{"formula": "hafnium zirconium silicon oxide glass (Zr/(Hf+Zr+Si) = 0.31, Si/(Hf+Zr+Si) = 0.17)", "xc": "r²SCAN+rVV10", "remark": "a learned potential made the glass; this method failed its lab check; its conductivities tend to be low", "Allen-Feldman thermal conductivity at 300 K [W/(m K)]": 0.798, "thermal diffusivity at 300 K [mm²/s]": 0.332}